Calculated properties

Calculations on a Mn substitutional on Sc in cubic scandia (8a site, CN = 6 (O), d_avg = 2.12 Å) with hybrid DFT (HSE06) (remark: this charge state isn't settled) yield a shortest Mn–O separation, defect charge -1 of 2.20 Å and a Mn dopant offset from the lattice site at q = -1 of 0.00 Å.